DFT results

Crystal	Symmetry	System	measured	Functional	Result
Heusler LiNi2Ge	-	-	-	r2SCAN	density ρ 7.38 g cm⁻³; decomposition energy ΔEd (compound minus competing phases) 6 meV atom⁻¹; cohesive energy 4.01 eV/atom; DOS at the Fermi level 0.59 per eV per atom
Ga4TeSe3	Cm	-	-	r2SCAN	density ρ 4.87 g cm⁻³; decomposition energy ΔEd (compound minus competing phases) 12 meV atom⁻¹; cohesive energy 3.27 eV/atom
rhombohedral HoSbTe3	R3m, #160	-	-	r2SCAN+D4	density ρ 6.66 g cm⁻³; decomposition energy ΔEd (compound minus competing phases) 28 meV atom⁻¹
tetragonal Sr5Au2O8	I4/mmm, #139	-	-	r2SCAN	density ρ 7.06 g cm⁻³; decomposition energy ΔEd (compound minus competing phases) -32 meV atom⁻¹; cohesive energy 4.75 eV/atom
monoclinic Pb2O3	P2_1/c, #14	-	density = 10.05 g/cm³ (298 K)	r2SCAN	density ρ 9.82 g cm⁻³; decomposition energy ΔEd (compound minus competing phases) 9 meV atom⁻¹; cohesive energy 3.93 eV/atom
CaTaPd6	P4/mmm	-	-	r2SCAN	density ρ 11.09 g cm⁻³; decomposition energy ΔEd (compound minus competing phases) -23 meV atom⁻¹; cohesive energy 4.89 eV/atom; DOS at the Fermi level 0.24 per eV per atom
tetragonal FeCo2	P4/mmm, #123	-	-	r2SCAN	density ρ 8.54 g cm⁻³; decomposition energy ΔEd (compound minus competing phases) 11 meV atom⁻¹; cohesive energy 4.84 eV/atom; DOS at the Fermi level 0.72 per eV per atom
orthorhombic PtCr7N16	Amm2, #38	-	-	r2SCAN	density ρ 6.29 g cm⁻³; decomposition energy ΔEd (compound minus competing phases) 418 meV atom⁻¹; cohesive energy 4.54 eV/atom; DOS at the Fermi level 0.31 per eV per atom
monoclinic Bi2Si2O7	C2/m, #12	-	-	r2SCAN	density ρ 6.38 g cm⁻³; decomposition energy ΔEd (compound minus competing phases) 53 meV atom⁻¹; cohesive energy 5.31 eV/atom
rhombohedral Zn8Sc15GaO32	R-3m, #166	non-spin-polarized	-	HSE06	density ρ 4.47 g cm⁻³
monoclinic Sr3RhSn3	C2/m, #12	-	-	r2SCAN+rVV10	density ρ 5.73 g cm⁻³; decomposition energy ΔEd (compound minus competing phases) 29 meV atom⁻¹; cohesive energy 3.89 eV/atom; DOS at the Fermi level 0.52 per eV per atom
orthorhombic YAsTe	Pnma, #62	-	-	r2SCAN+rVV10	density ρ 6.41 g cm⁻³; decomposition energy ΔEd (compound minus competing phases) -44 meV atom⁻¹; cohesive energy 4.68 eV/atom